Calculated properties

Calculations on a Si atom occupying a Hf lattice site in o-hafnia (space group Pca2₁, No. 29) (charge -1, spin 1/2, about C1 symmetry, nucleus: O with 3 Hf at 2.07 to 2.19 Å, 2.55 Å from the atom with the most spin) with HSE06 (remark: the electron may be partly the host's own) yield a ¹⁷O principal hyperfine coupling constant (smallest in magnitude) of -22.0 MHz, an oxygen-17 hyperfine interaction tensor eigenvalue with the middle absolute value of -22.0 MHz, a ¹⁷O principal hyperfine coupling constant (largest in magnitude) of -33.0 MHz and a core correction A_1c to the ¹⁷O Fermi-contact hyperfine coupling of 2.32 MHz.